DFT results

## In2TiY2 [No. 71], lattice parameters set to Y2ScIn2 values
r2SCAN meta-GGA results
net moment: 0.4 μB per atom

## Co5Ti [No. 65], lattice parameters set to TiIr5 values
DFT-LDA results
remark: doubtful
net moment: 1.1 μB per atom

## IrTi3Sc2 [No. 166]
r²SCAN+SOC results
net moment: 0.7 μB per atom

## rutile MoO2 [P42/mnm]
r2SCAN meta-GGA results
net moment: 0.7 μB per atom

## MnIr2 [Cmmm]
HSE06 hybrid DFT results
net moment: 1.1 μB per atom

## Ba2MnTeO6 [Fm-3m], -1.5% biaxial strain in the (001) plane
DFT (PBEsol) results
remark: not the ground state
net moment: 0.5 μB per atom

## VSnAsO6 [No. 149]
HISS results
remark: not the ground state
net moment: 0.2 μB per atom

## RhFeHf2 [No. 123]
r²SCAN+rVV10 results
net moment: 0.2 μB per atom

## RuRb2Br6 [No. 225]
LAK results
net moment: 0.2 μB per atom

## Co2Si [No. 225], -2% (001) biaxial strain
OFR2 results
net moment: 0.1 μB per atom

## anti-ThCr2Si2-type BiEr2O2
PBEsol+SOC results
net moment: 1.1 μB per atom

## 1T-VSe2
HISS results
remark: doubtful: the cells may be in different spin or electronic states, so their differences needn't come from the stated change
net moment: 0.4 μB per atom

## FeInLa2O6 [No. 148]
r²SCAN+rVV10 results
remark: not the ground state
net moment: 0.5 μB per atom

## Ir3Cr [No. 221], -0.75% (110) biaxial strain
DFT-LDA results
net moment: 0.3 μB per atom

## Fe3N2 [No. 139], uniaxial [100] strain of +1.5%, laterally clamped
WC results
remark: not the ground state
net moment: 0.0 μB per atom

## Ni5Cr [No. 123]
DFT (PBEsol) results
net moment: 0.3 μB per atom